Computed values

HSE06 hybrid DFT run on tetragonal In4ScN5 in I-4m2 (remark: doubtful: it includes the strain energy of another functional's geometry) finished: formation energy = -0.3 eV/atom
MS-PBEl run on CsNaK2I4 in P2/m finished: volume = 50 Å³/atom
r2SCAN meta-GGA run on orthorhombic VNb2CN2 in Amm2 finished: density of states within about 0.4 eV of the Fermi level = 0.469 states/eV per atom
DFT (PBEsol) run on rhombohedral Zr2CO in R-3m, at 4 GPa finished: resistivity at 300 K = 14 μΩ cm
r2SCAN meta-GGA run on tetragonal Sn3Au4 in I4/mmm finished: formation energy = 0.0 eV/atom
DFT-LDA run on HfZrZnGa in I-4m2 finished: formation energy = -0.4 eV/atom
r²SCAN+D3(BJ)-ATM run on trigonal Ga2In2As3Sb in P3m1 finished: theoretical band gap = 0.0 eV
SevenNet-l3i5 (machine-learned potential) run on trigonal AlB3P2As2 in P3m1 (remark: doubtful: it relaxed to a cell whose proportions differ from the given one's by over 8%; without LO-TO splitting) finished: highest zone-center phonon = 753 cm-1
rev-vdW-DF2 run on monoclinic Ga2Te3 in P2_1/m finished: theoretical band gap = 0.0 eV [expt.: Ga2Te3 (sphalerite, F-43m): band gap 1.35 eV (298 K)]
DFT (PBEsol) run on tetragonal Al2RhTi in P4/mmm finished: elastic constant C13 = 123.2 GPa, elastic constant C33 = 180.5 GPa, elastic constant C44 = 120.6 GPa, Poisson's ratio (Hill average) = 0.270, longitudinal speed of sound in a polycrystal = 6.649 km/s, transverse speed of sound in a polycrystal = 3.731 km/s
DFT (PBEsol) run on monoclinic Cu3Si2 in C2/m finished: density = 6.658 g/cm³, mean distance to the nearest neighbour = 2.385 Å, lattice constant a = 7.814 Å, lattice constant b = 3.427 Å, lattice constant c = 5.628 Å, β of the conventional cell = 125.2 °
r²SCAN+rVV10 run on rhombohedral PbBi2CdO6 in R3 finished: volume = 15 Å³/atom
SevenNet-0 (machine-learned potential) run on MoNi4 in I4/m, -1.5% biaxial strain in the (001) plane (remark: without LO-TO splitting) finished: highest zone-center phonon = 255 cm-1
BLYP run on hexagonal K3P in P6_3/mmc finished: volume = 38 Å³/atom
r2SCAN meta-GGA run on Fe6TlGe in P4/mmm (remark: without LO-TO splitting) finished: highest zone-center phonon = 280 cm-1
DFT (PBEsol) run on monoclinic Zn6S5Te in Cm (remark: without LO-TO splitting) finished: highest zone-center phonon = 336 cm-1